{"compound": "AlB2-type MgB₂", "system": "Re dopant on a Mg site, on 1 of 24 sublattice sites", "method": "BEEF-vdW", "DOS within ~0.4 eV of E_F [states/eV per atom]": 0.226}
{"compound": "AlIn₈", "system": "(100) surface slab, around 10 angstroms thick, outermost indium swapped out for lead", "method": "r2SCAN", "remark": "doubtful", "DOS within ~0.2 eV of E_F [states/eV per atom]": 0.448}
{"compound": "Zr₅Ge₃O", "space_group": "P3̄1m, trigonal", "system": "Hf dopant on a Zr site (8-fold site), on 1 of 30 sublattice sites", "method": "LDA", "remark": "doubtful: it includes the strain energy of another functional's geometry", "substitution energy E_sub [eV]": 0.1}
{"compound": "Ga₇N₃As₄", "space_group": "R3, rhombohedral", "system": "neutral Ga-site vacancy (site 1 of 3), 42-site supercell", "method": "M08-HX", "remark": "doubtful", "total magnetization of the cell [μ_B]": 0.500, "largest atomic spin magnetic moment [μ_B]": 0.166}
{"compound": "BaLiP", "space_group": "P6̄m2, hexagonal", "system": "(112̄0) surface plane, thickness t = 17.5 Å", "method": "r2SCAN", "surface energy [J m-2]": 0.8}
{"compound": "InNiRh₂C", "space_group": "P4/mmm, tetragonal", "method": "PBEsol", "c33 [GPa]": 324.9, "c44 [GPa]": 42.60, "Poisson's ratio from the Hill-averaged bulk and shear moduli": 0.366, "v_L (polycrystal) [km/s]": 5.610, "polycrystalline transverse sound velocity [km/s]": 2.577, "θ_D from elastic constants [K]": 370.5}
{"compound": "Cd₁₁Eu", "space_group": "I4₁/amd, tetragonal", "system": "neutral He interstitial, 24-site supercell", "method": "r2SCAN", "DOS within ~0.4 eV of E_F [states/eV per atom]": 0.462, "spin polarization near the Fermi level [%]": 51.61, "total magnetization of the cell [μ_B]": 14.12, "largest atomic spin magnetic moment [μ_B]": 6.564}
{"compound": "Au₂GeSb", "space_group": "R3̄m, rhombohedral", "system": "(112̄0) surface plane, thickness t = 5.9 Å", "method": "HISS", "remark": "doubtful: it includes the strain energy of another functional's geometry", "surface energy [J m-2]": 0.6}
{"compound": "Hf₂InCuO₆", "space_group": "R3, rhombohedral", "system": "neutral In on the Hf site (site 1 of 2), 40-site supercell", "method": "r2SCAN+rVV10", "largest atomic spin magnetic moment [μ_B]": 0.226}
{"compound": "Sn₃Ga₁₂Sb₆Te₂S", "space_group": "Fmm2, orthorhombic", "method": "PBEsol", "density [g/cc]": 5.407, "mean nearest-neighbor separation [Å]": 2.598, "unit cell dimension a [Å]": 8.619, "b-axis lattice constant [Å]": 25.78, "unit cell dimension c [Å]": 12.22, "mean bond length at the Te site for 4-fold coordination [Å]": 2.751}
{"compound": "Pt₂CoFe₅", "space_group": "I4/mmm, tetragonal", "method": "PBEsol", "DOS within ~0.4 eV of E_F [states/eV per atom]": 1.170, "spin polarization near the Fermi level [%]": -26.54, "largest atomic spin magnetic moment [μ_B]": 2.636}
{"compound": "ScTiO", "space_group": "P4/nmm", "system": "(110) surface, 4.4 Å film", "method": "HSE06", "calculated band gap [eV]": 0.0}
{"compound": "CaRbCsCl₄", "space_group": "I4mm, tetragonal", "system": "(100) surface plane, thickness t = 10.6 Å", "method": "GAM", "remark": "doubtful: it includes the strain energy of another functional's geometry", "surface energy [J m-2]": 0.2}
{"compound": "SnPbSSe", "space_group": "Cm, monoclinic", "method": "GAM", "remark": "doubtful: it includes the strain energy of another functional's geometry", "ΔE_f [eV per atom]": -0.3}
{"compound": "Pd₃ZrGe₃Si", "space_group": "Pm, monoclinic", "system": "neutral Zr-site vacancy, 32-atom supercell, elemental reference states", "method": "PET-MAD-S 1.6 (machine-learned potential)", "remark": "doubtful: it relaxed to a cell whose proportions differ from the given one's by over 8%", "formation energy E_f [eV]": 2.2}
{"compound": "AlInS₂", "space_group": "C2/m, monoclinic", "system": "(110) surface plane, thickness t = 5.1 Å", "method": "PBEsol", "mean nearest-neighbor separation [Å]": 2.408, "film thickness (nucleus to nucleus) [Å]": 4.108, "minimum distance between any two atoms [Å]": 2.245}
{"compound": "PbCuYbSe₃", "space_group": "Cmcm, orthorhombic", "system": "neutral Pb on the Yb site, 36-atom supercell, elemental reference states", "method": "MACE-MPA-0 (machine-learned potential)", "formation energy E_f [eV]": 3.1}
{"compound": "TaInO₄", "space_group": "C2/m, monoclinic", "method": "HSE06", "calculated maximum gap around the Fermi energy [eV]": 5.186, "calculated E_LUMO − E_HOMO [eV]": 5.186}
{"compound": "Zr2PdSi2", "space_group": "Immm", "method": "SG4", "calculated band gap [eV]": 0.0}
{"compound": "MnCu₂GeS₄", "space_group": "I4̄2m, tetragonal", "system": "Cd dopant on a Cu site, on 1 of 8 sublattice sites", "method": "optPBE-vdW", "total magnetization of the cell [μ_B]": 19, "largest atomic spin magnetic moment [μ_B]": 4.043}
{"compound": "Na₂LiBa₃SbBi₂", "space_group": "Amm2, orthorhombic", "method": "MACE-MPA-0 (machine-learned potential)", "B_0 [GPa]": 23}
{"compound": "InPdSr", "space_group": "P6̄2m, hexagonal", "system": "(101̄0) surface plane, thickness t = 6.5 Å", "method": "HSE06", "electron work function [eV]": 2.6}
{"compound": "MnRh4NiGa2", "space_group": "P4/mmm", "system": "neutral Ni vacancy, 32-atom cell", "method": "PBEsol", "mean radial shift ⟨Δr⟩ of the defect's first neighbours (negative if inward) [Å]": 0.014, "max. displacement of host atoms [Å]": 0.034}
{"compound": "BiCuCa", "space_group": "Pnma, orthorhombic", "system": "(010) surface plane, thickness t = 9.2 Å", "method": "HISS", "remark": "doubtful: it includes the strain energy of another functional's geometry", "surface energy [J m-2]": 0.7}